First-principles data

r2SCANh gives hexagonal AlTaN2 [P63/mmc] a calculated band gap of 1.70 eV.